hydroxylated α-Al2O3(1-102), with 4.1 terminal OH and 4.1 bridging OH per nm², after adsorbing 1.6 HCl per nm² (1.22 nm² supercell) was studied in r²SCAN+rVV10 (remark: the starting surface has a lower form), where its mean net atomic charge (Bader) before modification, surface O that gains 1 added H neighbours equals -1.40 e and its Q_Bader (mean, after modification) of surface O bonded to 1 added H equals -1.36 e.
tetragonal SrTiO₃(001) in a reconstructed, hydroxylated SrO-terminated form with OH shared between two Sr and lattice OH, after Br substitution of 6.6 OH nm⁻² (1.21 nm² supercell) was studied in r²SCAN+rVV10 (remark: a rebuilt layer, which a real surface needn't reach), where its mean net atomic charge (Bader) before modification, surface Sr that gains 3 added Br neighbours equals 1.63 e, its Q_Bader (mean, after modification) of surface Sr bonded to 3 added Br equals 1.59 e, its avg. Sr-O back bond length, surface before modification, intact bonds, surface Sr with 3 added Br equals 2.621 Å and its final mean length of surviving Sr–O back bonds at surface Sr coordinated by 3 added Br equals 2.594 Å.